First-principles data

P at the Cu(111)/TaN(0001) coincidence interface with Ta-terminated WC-type TaN, most stable site, one solute atom per 0.66 nm², matched at 4:3 surface cells, rotated by 30°, TaN strained by -0.6% and -0.6% by r2SCAN (remark: an idealized interface, with no sites tried inside the TaN) => shortest P-Cu distance from the solute 2.29 Å, shortest P-Ta distance from the solute 2.68 Å, Bader charge of the P solute -0.90 e, Voronoi volume of the P solute 12.1 Å³
P at the Σ3 symmetric tilt boundary with (111) boundary plane and [1-10] tilt axis in fcc Cu, most stable site, one solute atom per 0.66 nm² by r2SCAN => shortest P-Cu distance from the solute 2.52 Å, Bader charge of the P solute -0.57 e, Voronoi volume of the P solute 11.4 Å³